{"formula": "La2Pt", "sg": "Pnma", "case": "(201) facet", "xc": "r2SCAN", "vacuum work function [eV]": 2.53}
{"formula": "YAlN2", "sg": "Pnma", "xc": "r2SCAN", "total magnetic moment per atom [Bohr magnetons per atom]": 0.00}
{"formula": "CdZn2MnN16H32Cl8", "sg": "P2/m", "xc": "r2SCAN+rVV10", "elastic shear modulus [GPa]": 15, "modulus of elasticity in tension [GPa]": 39}
{"formula": "CaY3CuAu3Si4", "sg": "C2/m", "xc": "r2SCAN", "atomic volume [Å3/atom]": 20.4}
{"formula": "CoNi3Ge4", "sg": "Pm", "xc": "r2SCAN", "elastic shear modulus [GPa]": 75, "modulus of elasticity in tension [GPa]": 194}
{"formula": "RhIrP", "sg": "P4/nmm", "case": "(110) facet", "xc": "r2SCAN", "γ_surf [J/m²]": 1.97}
{"formula": "1T-platinum disulfide", "xc": "py-sc-fermi, on r2SCAN+rVV10's energies with HSE06's band edges", "log₁₀ N_D (dissolved donors, cm⁻³)": 15.9, "log10 of the electron carrier density n (cm⁻³) at 300 K": 13.9, "depth of E_F below the CBM at 300 K [eV]": 0.33}
{"formula": "Sn3SbI5Cl4", "sg": "P-1", "xc": "HSE06+D3", "total magnetic moment per atom [Bohr magnetons per atom]": 0.00}